{"formula": "Ca3AgSn3Bi2 intermetallic", "sg": "P-62m", "xc": "r2SCAN+rVV10", "mean Ca Bader volume [Å3]": 15.7, "mean Ag Bader volume [Å3]": 23.3, "mean Sn Bader volume [Å3]": 32.6, "mean Bi Bader volume [Å3]": 42.5}
{"formula": "BaCaCuAl", "sg": "R3m", "xc": "r2SCAN+rVV10", "ε″ (interband, 3 eV)": 3.2, "ε″ (interband, 5 eV)": 3.9}
{"formula": "strontium chromium phosphide SrCr2P2", "sg": "I4/mmm", "xc": "r2SCAN", "ε″ (interband, 0.5 eV)": 24, "ε″ (interband, 0.75 eV)": 20, "ε″ (interband, 1 eV)": 16, "ε″ (interband, 1.25 eV)": 11, "ε″ (interband, 1.5 eV)": 9.5, "ε″ (interband, 2 eV)": 8.3}
{"formula": "LiPdGeO4", "sg": "Imma", "xc": "r2SCAN", "4d orbital population per Pd atom (occupied states)": 8.2, "centroid of the occupied Pd 4d PDOS (E_VBM = 0) [eV]": -3.56, "4s orbital population per Ge atom (occupied states)": 0.6, "centroid of the occupied Ge 4s PDOS (E_VBM = 0) [eV]": -8.67, "4p orbital population per Ge atom (occupied states)": 0.9, "centroid of the occupied Ge 4p PDOS (E_VBM = 0) [eV]": -5.93}
{"formula": "neodymium zirconium oxide Nd4Zr3O12", "sg": "P-1", "xc": "r2SCAN", "conduction-band effective mass [m_e]": 1.80}
{"formula": "potassium strontium protactinium telluride K3Sr2PaTe6", "sg": "C2/m", "xc": "r2SCAN+rVV10", "average QTAIM charge of K [e]": 0.80, "average QTAIM charge of Sr [e]": 1.47, "average QTAIM charge of Pa [e]": 1.98, "average QTAIM charge of Te [e]": -1.22}
{"formula": "Y4Rh2Zn intermetallic", "sg": "P4/mmm", "xc": "r2SCAN", "wavelength of the dip in reflectivity [nm]": 520, "reflectance at the dip minimum [%]": 32}
{"formula": "InRuF6", "sg": "C2/m", "xc": "r2SCAN+rVV10 shifted to the HSE06 gap", "RI (long-wavelength limit)": 1.64, "clamped-ion dielectric permittivity ε(∞)": 2.69, "RI at 589 nm": 1.66, "static electronic birefringence": 0.143, "double refraction for 589 nm light": 0.159, "V-number": 34}
{"formula": "LaPd5Al2 intermetallic", "sg": "I4/mmm", "xc": "r2SCAN", "G [GPa]": 47.0, "elastic modulus [GPa]": 126, "Poisson's ratio": 0.34, "theoretical density [g/cm3]": 9.11, "inverse volume compressibility [GPa]": 131, "AU": 0.04}
{"formula": "Ba4SiAs4", "sg": "P-43n", "xc": "r2SCAN+rVV10", "energy above the convex hull [meV atom⁻¹]": 0.0, "cohesive energy Ec [eV per atom]": 4.12, "theoretical density [g/cm3]": 4.92}
{"formula": "Zr5MnFe4 intermetallic", "sg": "P4/mmm", "xc": "r2SCAN", "remark": "metallic, and in good metals electrons carry most of the heat", "bulk modulus divided by modulus of rigidity": 2.40, "longitudinal sound velocity [km s⁻¹]": 4.84, "shear wave velocity [km s⁻¹]": 2.51, "vm [km s⁻¹]": 2.81, "Debye temperature [K]": 326, "κph,min [W/(m·K)]": 0.84}
{"formula": "cesium tantalum tungsten oxide CsTaWO6", "sg": "Imma", "xc": "r2SCAN", "energy above the convex hull [meV atom⁻¹]": 7, "cohesive energy Ec [eV per atom]": 6.46, "theoretical density [g/cm3]": 7.03, "formation enthalpy with spin-orbit coupling [eV per atom]": -2.718}